CsSi2BO6 (I4_1/acd, tetragonal) was studied in DFT (r2SCAN), where its net magnetization equals 0.00 Bohr magnetons per atom.
K2PtTe2 (Immm) was studied in hybrid DFT (HSE06), where its computed energy gap equals 1.54 eV.
Ga16Mo7SeO48 (Fmmm, orthorhombic) was studied in r2SCANh, where its computed energy gap equals 1.88 eV.
Within hybrid DFT (HSE06), Sr6La2Al5Ta3O24 (R-3m) is found to have an atomic volume of 11.6 A^3/atom.
The Cu_Al defect in ordered Al2CSe0.5S0.5 (I-4, tetragonal) was studied in r2SCAN, against HSE06's band edges, where its donor transition level below the conduction band minimum equals 1.85 eV, its energy of the defect's acceptor level (E_VBM = 0) equals 1.29 eV, its depth of the deepest CTL from the closest band edge equals 1.00 eV, its defect emission peak energy equals 1.04 eV and its classical capture barrier equals 1.07 eV.
Within r2SCANh, ordered Zn2Zr0.125Ti0.875O4 (C2, monoclinic) is found to have a net magnetization of 0.00 Bohr magnetons per atom.
ZrW2 (Fd-3m) was studied in DFT (r2SCAN), where its Wulff-shape surface energy Σγ_hkl A_hkl/ΣA_hkl equals 3.16 J m-2, its flatness of the equilibrium crystal habit equals 1, its elongation of the Wulff polyhedron equals 1, its equilibrium morphology sphericity equals 0.98 and its 5 nm particle formation energy equals 0.312 eV atom⁻¹.
Within DFT (r2SCAN), the (001) surface of MgNiAl4 (Pmma) (no spin) is found to have a WF of 3.93 eV.
GdHgSn2 (P4/mmm, tetragonal) was studied in DFT (r2SCAN), where its elongation of the Wulff polyhedron equals 1.02, its flatness of the equilibrium crystal habit equals 1, its Wulff-shape surface energy Σγ_hkl A_hkl/ΣA_hkl equals 0.62 J m-2, its 5 nm particle formation energy equals -0.320 eV atom⁻¹ and its equilibrium morphology sphericity equals 0.93.
Pt7SnSb2 (I4/mmm, tetragonal) was studied in DFT (r2SCAN), where its atomic volume equals 18.1 A^3/atom.
double perovskite Ba2ScTaO6 was studied in r2SCAN+rVV10, where its bulk modulus B equals 168 GPa.
Mn4Co5Ga (R-3m, rhombohedral) was studied in DFT (r2SCAN), where its shear modulus of elasticity equals 96 GPa and its tensile modulus equals 245 GPa.
the (1 1 2) VCr2B4 surface (Immm, orthorhombic) was studied in DFT (r2SCAN), where its γ_surf equals 2.63 J m-2.
CuGa2AsTe2 (I-4m2) was studied in HSE06+D3, where its net magnetization equals 0.00 Bohr magnetons per atom.
Within PET-MAD, on structures that it relaxed and DFT didn't, the (0001) MgTi3Ni4 surface (R-3m, rhombohedral) (remark: on the Ni side of (0001), next to Ni and Ti) is found to have a dissociative adsorption energy of N2 with fragments on neighboring sites, relaxed and evaluated with a machine-learned potential of -3.73 eV.
Within DFT (r2SCAN), BaRh3Ge2 (Imma, orthorhombic) is found to have a heat of formation of -0.72 eV atom⁻¹.
PtSnO4 (Cmmm, orthorhombic) was studied in hybrid DFT (HSE06), where its atomic volume equals 11.4 A^3/atom.
Within DFT (PBEsol), ordered ScSe0.2S0.8 (R-3m, rhombohedral) is found to have a net magnetization of 0.00 Bohr magnetons per atom.
Pt2Mo-type MoNi2 was studied in DFT (r2SCAN), where its average formation energy E_f for a vacancy set equals 2.05 eV.
Within DFT (r2SCAN), Nb4AlC2 (P63/mmc) is found to have a Wulff-shape surface energy Σγ_hkl A_hkl/ΣA_hkl of 2.61 J m-2, a fractional area of the dominant set of symmetry-equivalent faces on the Wulff polyhedron of 32 %, a flatness of the equilibrium crystal habit of 1, an elongation of the Wulff polyhedron of 1.06, an equilibrium morphology sphericity of 0.94 and a 5 nm particle formation energy of -0.302 eV atom⁻¹.
Within DFT (r2SCAN), HoNiGe (Pnma, orthorhombic) is found to have a density of 9.49 g cm⁻³, an energy relative to competing phases of -42 meV/atom and a total density of states (TDOS) at E_F of 0.53 per eV per atom.
Within r2SCAN+rVV10, CsFeAs (P4/nmm, tetragonal) is found to have a computed energy gap of 0.32 eV.
Sr11CaCo6Si12O42 (P1, triclinic) was studied in r2SCAN+U, where its largest atomic magnetic moment equals 2.51 μB, its spontaneous magnetization equals 0.00 T and its E(lowest non-FM order) − E(FM) equals -3 meV per magnetic atom.
Within DFT (r2SCAN), the (2 1 0) HoPdAs surface (Pnma, orthorhombic) (remark: 4f levels left out) is found to have a valence band maximum below the vacuum level of 3.96 eV.